First-principles data

Crystal; Symmetry; Functional; D_calc [g/cm³]; ΔE vs. competing phases [meV/atom]; Energy of cohesion [eV per atom]
TiGeO4; P2/c; r2SCAN meta-GGA; 5.27; 30; 5.86